Computed values

With PBEsol, we obtain for Mn substituting for Pt in Pt (Fm-3m) (1 in 27) a ΔE_sub of -1.4 eV.
Calculations on the Bi_Si defect in monoclinic HfSiN2O (No. 4) (substitution level 1/6) with r²SCAN+D3(BJ) (remark: doubtful: it includes the strain energy of another functional's geometry) yield a ΔE_sub of 7.1 eV.
Calculations on the Te_As defect in trigonal ordered AlP0.5As0.5 (No. 156) (substitution level 1/9) with PBE (remark: doubtful) yield a ΔE_sub of 1.3 eV.
With SevenNet-l3i5 (machine-learned potential), we obtain for Zn substituting for Co in Li2MnCoP2 (P-4m2) (1 in 8) a ΔE_sub of 0.7 eV.
Calculations on the Si_Ga defect (site 1 of 3) in orthorhombic Ga5Al2Sb7 (No. 44) (substitution level 1/10) with LDA (remark: doubtful: it includes the strain energy of another functional's geometry) yield a ΔE_sub of 1.2 eV.
Calculations on the Pb_Hf defect in rhombohedral HfZrCN (No. 160) (substitution level 1/7) with PET-OMat-S (machine-learned potential) yield a ΔE_sub of 7.3 eV.
With PET-MAD-S 1.6 (machine-learned potential), we obtain for the In_Al defect (site 7 of 8) in tetragonal ScHf3Al12 (No. 99) (substitution level 1/24) a ΔE_sub of 0.4 eV.
With MACE-MPA-0 (machine-learned potential), we obtain for the Bi_Zn defect (next to 4 S) in tetragonal ordered ZnS0.6Se0.4 (No. 119) (substitution level 1/25) a ΔE_sub of 2.4 eV.
With PET-OMat-S (machine-learned potential), we obtain for the Ni_Co defect in orthorhombic TiMoCo (No. 46) (substitution level 1/8) a ΔE_sub of 0.0 eV.
Calculations on Au substituting for Rh in B2 FeRh (Pm-3m) (1 in 16) with PBEsol yield a ΔE_sub of 0.6 eV.
With PBE, we obtain for Nb substituting for Hf in HfGeO4 (I41/a) (1 in 4) a ΔE_sub of 3.5 eV.
Calculations on the Ge_Al defect (4-fold site) in olivine-type MgAl2S4 (substitution level 1/8) with PBEsol+D3(BJ) (remark: doubtful: it includes the strain energy of another functional's geometry) yield a ΔE_sub of 2.7 eV.
With PBE, we obtain for the Ga_Zn defect in rhombohedral ZnSnO3 (No. 161) (substitution level 1/8) a ΔE_sub of -0.4 eV.
Calculations on the Mg_Ni defect (6-fold site) in tetragonal Ni3S4 (No. 141) (substitution level 1/12) with r²SCAN (remark: doubtful: it includes the strain energy of another functional's geometry) yield a ΔE_sub of -0.8 eV.
Calculations on C substituting for Ga (site 2 of 4) in Ga4Se3S (P3m1) (1 in 16) with MACE-MPA-0 (machine-learned potential) (remark: doubtful: it includes the strain energy of another functional's geometry) yield a ΔE_sub of 4.2 eV.
With PET-MAD-S 1.6 (machine-learned potential), we obtain for the As_Ge defect (next to 1 Si and 3 Sn) in trigonal Sn2SiGe3 (No. 156) (substitution level 1/12) a ΔE_sub of 0.0 eV.